First-principles data

| Compound | Symmetry | Case | measured | Functional | Remark | Result |
|---|---|---|---|---|---|---|
| Cd5HgO6 | C2/m | - | - | optB88-vdW | doubtful: it includes the strain energy of another functional's geometry | formation energy -1.18 eV atom⁻¹ |
| Mn3Ge | Pm-3m | +4.5% shear strain between [001] and [110] | unstrained Mn3Ge (D0_22, I4/mmm): saturation moment per atom = 0.23 μB (298 K, composition Mn3.4Ge) | PBEsol+SOC | - | net magnetic moment μ 1.25 μB per atom |
| KNaO6Ta2 | Amm2 | - | - | r²SCAN+rVV10 | doubtful | harmonic mean of the directional hole effective masses 1.470 m_e |
| AgNi2Sn | Ama2 | under 2 GPa pressure | - | HSE06 | - | atomic volume 14.4 Å3/atom |
| Mg2SSe | P-4m2 | ε_[100] = -3%, uniaxial | - | r²SCAN | - | atomic volume 24.0 Å3/atom |
| VPtSe4 | C2/m | - | - | PBEsol | - | net magnetic moment μ 0.20 μB per atom |
| Nb4Si3 | I4/mmm | - | - | PET-OMat-S (machine-learned potential) | - | atomic volume 16.3 Å3/atom |
| Ga4Al3As7 | R3 | at 4 GPa | - | HSE06 | - | cell length a 10.45 Å; c 9.676 Å; theoretical density 4.813 g/cc; mean nearest-neighbor separation 2.418 Å; shortest center-to-vertex distance in the Al coordination polyhedron 2.417 Å; longest center-to-vertex distance in the Al coordination polyhedron 2.418 Å |
| Al3Ni2Pt | P3m1 | biaxially strained by +1% in the (10-10) plane, cell otherwise fixed | - | PBEsol | - | mean density of states in a window of roughly ±0.2 eV centred on EF 0.512 states/eV per atom; energy relative to the unstrained structure 2.818 meV/atom; ⟨σ∥⟩ (tension positive) 3.424 GPa |
| La3RuSn | Pm-3m | - | - | optPBE-vdW | - | formation energy -0.48 eV atom⁻¹ |
| Hf3Pt | Pm-3n | - | - | PET-OMat-S (machine-learned potential) | - | polycrystalline longitudinal elastic wave velocity vl 3.522 km/s; vt (polycrystal) 1.639 km/s; elastic-constant Debye temperature TD 203.3 K |
| Au3NaS2Se2Zr | Cmm2 | using the NaAg3ZrSe2S2 cell parameters | - | r²SCAN | - | median photon energy of the optical transitions 4.031 eV |